## amorphous In-Zn-O with In:Zn = 2:1, O atom (bonded to 2 In and 2 Zn; 3.16 Å from the defect) at interstitial H (charge -1; as H on metal; nearest metals Zn at 1.7 Å, In at 1.9 Å, Zn at 2.8 Å, Zn at 3.0 Å and Zn at 3.4 Å)
r2SCAN results
remark: not checked against measurements; a learned potential made the glass; usually not the lowest form at this charge; includes a lasting rearrangement of the glass; without the cell's charged background, about 0.2 eV higher per unit of positive charge; with the core hole its sign may differ
O 1s binding energy shift without final-state effects, relative to the O average in the defect-free film: 0.03 eV
defect-induced initial-state shift in the O 1s binding energy of the same atom: 0.00 eV

## HfF4(100) with one added HfF4 unit, reaction Hf(HCOO)3* + F* + HCOOH(g) → Hf(HCOO)4* + HF(g) at the added Hf atom (originally bonded to 6 F), 1.52 nm² cell
r²SCAN+rVV10 results
remark: not checked against measurements
reaction energy of the ligand's uptake: 0.24 eV

## amorphous In-Ga-Zn-O (In:Ga:Zn = 1:3:6), O atom (bonded to 1 In and 2 Ga; 3.20 Å from the defect) at an O vacancy (charge 0; the missing O was bonded to 1 Ga and 3 Zn; nearest metals Ga at 1.6 Å, Zn at 1.7 Å, Zn at 1.8 Å, Zn at 2.7 Å and Zn at 3.0 Å)
LAK on r²SCAN geometries results
remark: such values missed their lab check; a learned potential made the glass
C_Q(¹⁷O): 4.69 MHz

## the aqueous cleavage of the Si-O bond of Si(OH)2-O in the ring Si(OH)2O(SiH2O) (a cluster model of strained SiO2) by H3PO4, 3 further explicit waters, etchant at 1 mol/L, associative path
ωB97M-V/C-PCM//B3LYP-D4 results
remark: this method missed its lab check
free energy of the adduct intermediate relative to the isolated reactants at 25 °C: -12.1 kJ/mol

## beta-Ga₂O₃ [C2/m], substitutional vanadium on the Ga site, charge 0, spin 1, on the Ga site with 6 O at a mean 2.00 Å, about Cs symmetry, nucleus: Ga with 4 O at 1.83 to 1.86 Å, 3.33 Å from the atom with the most spin, mean of 2 alike
HSE06 results
remark: the isotropic part lacks core polarization
isotropic hyperfine parameter a(⁶⁹Ga): 19.4 MHz
axial hyperfine coupling constant b of ⁶⁹Ga (with A∥ = a + 2b): 1.00 MHz

## rhombohedral LaAlO₃ [R3̄c], N_O–N_O complex, most stable geometry for each charge state
DD-r²SCAN results
remark: rough, as the host's stress is far from linear; not checked against measurements
pressure coefficient of ε(+3/+2) − EV: -28 meV/GPa
pressure coefficient of EC − ε(+3/+2): 20 meV/GPa

## second intermediate in the aqueous cleavage of the Si-Si bond of SiF-Si at a corner of a ten-atom cage cut from silicon and capped with H, as on a (111) face (a cluster model of silicon) by NH2O⁻, 3 further explicit waters, etchant at 1 mol/L, associative path; at this point: with the bond broken and a new group on the center
B3LYP-D4/C-PCM results
Si(central)–Si(leaving) bond length: 4.322 Å

## the reaction AlH3(N(CH3)3)* → AlH3* + N(CH3)3* on Al/Rh-terminated RhAl(110) precovered with 15.8 Al per nm², 1.01 nm² cell
harmonic transition-state theory on RPBE//rev-vdW-DF2 results
remark: the surface itself rearranges; an adsorbed state may be short-lived; the barrier may be too high, as the path starts above the reactants' lowest state; may be too fast, as any rise to the separated fragments isn't counted
decadic logarithm of the forward rate coefficient in s⁻¹ at 200 °C: 7.6
decadic logarithm of the forward rate coefficient in s⁻¹ at 300 °C: 8.6
decadic logarithm of the forward rate coefficient in s⁻¹ at 400 °C: 9.3

## LiF(100), ligand transfer F* + SiH2Cl2 → Cl* + SiH2FCl, which hands Cl to a top Li atom (originally bonded to 5 F), lateral cell area of 1.18 nm²
rev-vdW-DF2//r²SCAN+rVV10 results
remark: r2SCAN+rVV10 missed its lab check on barriers; a higher saddle may lie on the way; a lower path may exist; the saddle may be that of another motion
Ea from the adsorbed state: 1.05 eV
transition-state energy vs. reactants at infinite separation: 0.80 eV
reverse barrier from the adsorbed products: 1.17 eV
overall activation energy with desorption included, taken as the largest climb from any state to a later one: 1.05 eV

## amorphous In-Ga-Zn oxide (In:Ga:Zn = 1:4:1), O atom (bonded to 2 Ga; 3.58 Å from the defect) at interstitial H (charge +1; as a hydroxyl; nearest metals Ga at 2.4 Å, In at 2.7 Å, Ga at 3.0 Å, Zn at 3.1 Å and Ga at 3.4 Å)
LAK on r²SCAN geometries results
remark: such values missed their lab check; a learned potential made the glass
C_Q(¹⁷O): -4.73 MHz

## reaction Ir(MeCp)(cod)* → Ir(cyclo[C(CH2)CHCHCHCH])(cod)* + H* on Ir(211) precovered with 1.1 (MeCp) per nm², 1.82 nm² cell, cod: 1,5-cyclooctadiene
harmonic transition-state theory on RPBE//rev-vdW-DF2 results
remark: an adsorbate's ring lies on the surface, and has nearly left its metal; may be too fast, as any rise to the separated fragments isn't counted
decadic logarithm of the forward rate coefficient in s⁻¹ at 200 °C: 6.7
decadic logarithm of the forward rate coefficient in s⁻¹ at 300 °C: 7.7
decadic logarithm of the forward rate coefficient in s⁻¹ at 400 °C: 8.4

## initially bare NiSi(010), in the setting Pnma, whose b is the shortest axis, after adsorbing 7.1 O per nm², reaction O(g) → O(surface), 1.13 nm² cell
r²SCAN+rVV10 results
remark: not checked against measurements; a rebuilt layer, which a real surface needn't reach; the starting surface has a lower form
mean ΔE_rxn from zero up to this coverage: -6.87 eV

## monoclinic ZrO2 [P21/c], Al on Zr's site next to interstitial F, charge -1, spin 1/2, about C1 symmetry, nucleus: Al with 5 O at 1.83 to 2.14 Å, part of the defect, 3.62 Å from the atom with the most spin
DD-PBE0 on HSE06 geometries results
remark: this charge is never the stable one
quadrupole coupling constant CQ(²⁷Al): 6.80 MHz
spin-up minus spin-down electron count in the atom's Voronoi cell: 0.000 electrons

## hafnon (HfSiO₄), F_O–v_O complex, charge -2, spin 1/2, about Cs symmetry, nucleus: F with 2 Hf at 2.06 to 2.23 Å, part of the defect, 4.36 Å from the atom with the most spin
HSE06 results
spin-up minus spin-down electron count in the atom's Voronoi cell: -0.001 electrons
p-orbital spin population in the atom's PAW sphere: -0.001 electrons

## gas-phase dissociative ionization e⁻ + Fe(CO)4(NMe3) → Fe(CO)3(NMe3)⁺ + CO + 2 e⁻
r²SCAN-D4//ωB97X-D3(BJ) results
remark: not checked against measurements; the double hybrid and the other functionals disagree; a ground state's spin is unsure
Eth (thermochemical, 0 K): 8.39 eV

## HfO₂(1̄11) (monoclinic, fluorinated, F coverage 18.3 nm⁻²), C atom (bonded to 2 H and 2 C; one of 2 alike) of intact adsorbed BuSH, surface coverage 0.76 nm⁻²
r²SCAN on r²SCAN+rVV10 geometries results
remark: the surface is metastable, as it has a lower form; a bond of the surface opens
atoms-in-molecules (AIM) charge on C in the ground state: 0.06 e
Bader charge on core-ionised C, counting the hole's positive charge: -1.06 e
Bader electron gain ΔN of the adsorbate in response to core ionization (overestimates the transferred charge): 0.08
initial-state ΔBE(C 1s) range across like atoms (max − min): 0.29 eV

## interfacial diffusion of P at the Cu(111)/β-Si₃N₄(0001) coincidence interface, coincidence-site match of 9:1 surface cells, θ = 0°, Si₃N₄ strain -0.3%, -0.3%
r2SCAN results
remark: this method missed its lab check; an idealized interface; may depend on the cell's width
minimum activation energy over directions, referenced to bulk diffusion: 0.10 eV
activation energy in the easiest direction minus the bulk value, plus the segregation energy: -0.43 eV

## one additional N atom incorporated in an amorphous Ta₅₀C₂₅N₂₅ matrix, ensemble average over cells, no zero-point contribution
RPBE on rescaled r²SCAN geometries results
remark: not checked against measurements; a most stable site has a host atom moved to another place, and a lower one may have been missed; a cell of the glass isn't fully settled; a learned potential made the glass
solution energy per atom at the most stable site relative to N₂ gas: -1.30 eV

## alpha-quartz SiO₂ [P3₂21], v_Si–Hᵢ complex, total spin moment of 1 μB in the -2 charge state and 0 μB in the -3 charge state, with a metastable structure in the -3 charge state
r2SCAN results
remark: one charge is never the lowest (negative U); an unsure charge correction; such values missed their lab check
Franck–Condon energy EFC in final charge state -2, from the ground-state geometry of initial charge state -3: 0.98 eV
Franck–Condon energy EFC in final charge state -3, from the ground-state geometry of initial charge state -2: 2.54 eV

## zincblende BP [F4̄3m], Ag_B center
DD-RSH-CAM results
zero-phonon line energy E_ZPL for capture of a hole by the defect with charge -1: 1.12 eV
E_rel (h⁺ capture at q = -1): 0.10 eV
average vibrational quantum for hole capture by a center of charge -1: 86 meV
lower bound on the Huang–Rhys factor S for hole capture in charge state -1: 1.1
classical energy barrier for hole capture by multiphonon emission at charge -1: 2.73 eV
photoluminescence peak energy for radiative recombination of a valence-band hole with the defect in charge state -1: 1.02 eV

## Sb2Te3, recoiling Te atom, tetradymite structure, bonded to 6 Sb, 140-atom cell at 0 K, at r2SCAN+rVV10's lattice, kicked about 3° off [10-10], 36° from pointing at a bonded neighbour, on a line that passes 1.9 Å from the Sb atom 2.6 Å ahead, one trajectory after a recoil of 10.9 eV
r²SCAN molecular dynamics results
recoil atom displacement after 7.97 fs: 0.32 Å
recoil atom displacement after 10.77 fs: 0.43 Å
recoil atom displacement after 16.45 fs: 0.66 Å
recoil atom displacement after 25.37 fs: 0.99 Å
recoil atom displacement after 35.23 fs: 1.32 Å
recoil atom displacement after 55.64 fs: 1.84 Å

## wurtzite GaN [P6₃mc], Fe_Ga–Fᵢ complex, N↑ − N↓ equivalent to 4 μB at q = 0 and 5 μB at q = -1
HISS results
remark: the same atoms are lower as another defect; such values missed their lab check
Eem for electron capture at q = 0 (vertical, if radiative): 2.43 eV
vertical defect-to-conduction-band transition energy, initial charge -1: 3.75 eV
vertical transition energy for radiative hole capture, initial charge state -1: 0.31 eV
vertical optical transition energy for hole ionization at q = 0: 1.63 eV

## As₂Se₃ (amorphous), reaction Se-Se + H2O → Se-OH + H-Se of one molecule with one Se-Se bond, at one typical 2.37 Å bond, attacked Se bonded to 1 Se and 1 As, leaving Se bonded to 1 Se and 1 As at 101° to the bond
transition-state theory on r²SCAN+rVV10 results
remark: not checked against measurements; a learned potential made the glass; no tunnelling or back reaction
base-10 logarithm of the ZPE-inclusive rate prefactor in s⁻¹ at 900 °C: 12.6

## amorphous In-Ga-Zn-O (In:Ga:Zn = 5:1:6), O atom (bonded to 3 In and 1 Zn; 2.62 Å from the defect) at interstitial H (charge +1; as a hydroxyl; nearest metals Zn at 2.4 Å, Zn at 2.4 Å, In at 2.6 Å, Ga at 2.7 Å and In at 2.9 Å)
HSE06 on r²SCAN geometries results
remark: such values missed their lab check; a learned potential made the glass
C_Q(¹⁷O): 2.17 MHz